First-principles data

Compound  Case  Theory  Remark  Result
Ge_Si at the PtSi(001)/Si(001) interface  0.84×10¹⁴ cm⁻²  r²SCAN  the Fermi level reaches a band edge; an idealized interface; this method failed its lab check  electron barrier 0.74 eV; hole barrier 0.04 eV
C(110) [Fd-3m]/TiNiSn(110) [F-43m]  -  r²SCAN+rVV10  -  shortest distance across 2.05 Å